We ran HSE06 hybrid DFT on SrCa4O5 (C2/m) and found that its calculated smallest valence-to-conduction band separation at the same k-point is 5.48 eV and its calculated E_g^SOC is 5.15 eV. When (C2H6OS)(CHBr3) (Cc) is calculated with HSE06 hybrid DFT, the calculated smallest valence-to-conduction band separation at the same k-point is 4.57 eV and the calculated E_g^SOC is 4.47 eV.